DFT results

Crystal & Space group & System & Method & Remark & Surface energy [J/m^2] & experiment \\
\hline
hcp lithium & P6$_{3}$/mmc & (0001) face, 15.0 Å slab & PET-OMat-S (machine-learned potential) & - & 0.5 & - \\
CrMoCN & P3m1 & (11$\bar{2}$0) face, 8.4 Å slab & PBEsol & doubtful: it includes the strain energy of another functional's geometry & 2.7 & - \\
NiSiAs & F$\bar{4}$3m & (110) face, 5.9 Å slab & revPBE & doubtful: it includes the strain energy of another functional's geometry & 0.5 & - \\
ZrTaB$_{2}$ & R$\bar{3}$m & (10$\bar{1}$0) face, 4.8 Å slab & PBE & - & 2.8 & - \\
Zn$_{3}$SeTe$_{2}$ & Imm2 & (100) face, 4.2 Å slab & MACE-MPA-0 (machine-learned potential) & - & 0.2 & - \\
AlB$_{2}$N$_{2}$P & Imm2 & (100) face, 5.3 Å slab & PBE+D3 & doubtful: it includes the strain energy of another functional's geometry & 0.9 & - \\
Nb2C & P-3m1 & (11-20) surface, 7.8 Å film & PBE & doubtful: it includes the strain energy of another functional's geometry & 2.9 & - \\
CuPt-ordered Ga$_{0.5}$Al$_{0.5}$As & - & (11$\bar{2}$0) face, 4.0 Å slab & PBEsol & - & 0.6 & - \\
ordered Hf$_{0.4}$Zr$_{0.6}$N & Immm & (010) face, 4.5 Å slab & PET-OMat-S (machine-learned potential) & - & 1.2 & - \\
antifluorite potassium sulfide & - & (111) face, 17.2 Å slab & LAK & doubtful: it includes the strain energy of another functional's geometry & 0.2 & - \\
VIr3 & Pm-3m & (111) surface, 4.4 Å film & r²SCAN & - & 2.6 & - \\
ilmenite-type cobalt titanate & - & (0001) face, 9.2 Å slab & PBEsol & - & 0.9 & - \\
HfTiN & Pmn2$_{1}$ & (100) face, 7.9 Å slab & PBE & - & 2.4 & - \\
face-centered cubic magnesium & - & (311) face, 8.1 Å slab & PET-MAD-S 1.6 (machine-learned potential) & - & 0.8 & Mg (P63/mmc): mean surface energy 0.79 J/m² \\
TaMo$_{4}$ & Fmmm & (010) face, 6.8 Å slab & SevenNet-l3i5 (machine-learned potential) & - & 2.3 & - \\
α-quartz SiO2 & P3121 & (0001) surface, 9.1 Å film & PBEsol & - & 2.4 & SiO2 (quartz, P3121): mean surface energy 0.78 J/m² (powder) \\
InBP$_{2}$ & P3m1 & (11$\bar{2}$0) face, 5.5 Å slab & PBE & - & 0.2 & - \\
Ba$_{2}$LaNbO$_{6}$ & C2/m & (010) face, 9.2 Å slab & SevenNet-l3i5 (machine-learned potential) & - & 1.0 & - \\
CsCl-type LuAu & - & (110) face, 15.0 Å slab & WC & doubtful: it includes the strain energy of another functional's geometry & 1.2 & - \\
Ni$_{2}$Si (dinickel silicide) & Pnma & (001) face, 7.0 Å slab & PBEsol & - & 2.3 & - \\
fluorite-type Al$_{2}$Cu & Fm$\bar{3}$m & (111) face, 6.6 Å slab & r²SCAN & - & 1.4 & - \\
PbCdSSe & R3m & (11-20) surface, 8.2 Å film & optB86b-vdW & doubtful: it includes the strain energy of another functional's geometry & 0.5 & - \\
TiO$_{2}$ (titanium dioxide) & Pnma & (001) face, 18.1 Å slab & PBE & - & 0.7 & TiO2 (rutile, P42/mnm): mean surface energy 2.2 J/m² (calorimetry) \\
B2 RuAl & Pm-3m & (110) surface, 8.5 Å film & PBE & - & 2.2 & - \\
SOD-magnesium oxide & - & (001) face, 6.6 Å slab & PBE & - & 2.2 & MgO (rock-salt, Fm-3m): surface energy 1.2 J/m² ((001) face) \\
ordered Cd$_{0.5}$Zn$_{0.5}$S & P3m1 & (11$\bar{2}$0) face, 3.9 Å slab & PBEsol & - & 0.3 & - \\
3C-aluminum nitride & - & (110) face, 15.5 Å slab & PET-OMat-S (machine-learned potential) & - & 2.3 & - \\
zinc blende gallium bismuthide & - & (110) face, 13.4 Å slab & PBE & doubtful: it includes the strain energy of another functional's geometry & 0.3 & - \\
CdMgTe2 & P3m1 & (11-20) surface, 4.6 Å film & PBE & - & 0.2 & - \\
TiVWN$_{3}$ & Amm2 & (010) face, 8.5 Å slab & PBE & - & 2.8 & - \\
Ta2NbSi6 & C222 & (001) surface, 19.8 Å film & r²SCAN & doubtful: it includes the strain energy of another functional's geometry & 2.6 & - \\
TiNbAlC & P$\bar{3}$m1 & (10$\bar{1}$0) face, 5.3 Å slab & PET-OMat-S (machine-learned potential) & - & 2.4 & - \\